Calculated properties

formula; system; method; smallest bonded Ge–Ge distance [Å]; largest bond length d(Ge–Ge) [Å]; germanium–chlorine bond distance to the adsorbate [Å]
adsorbate-free Ge(100) with buckled Ge-Ge dimers in a p(2×2) arrangement; "surface Ge atom (bonded to 3 Ge, and to Cl of the adsorbate; 0.6 Å below the adsorbate-free surface's top heavy atom) beside intact adsorbed ZrCl4, surface coverage 0.78 nm⁻²"; r2SCAN+rVV10; 2.48; 2.59; 2.50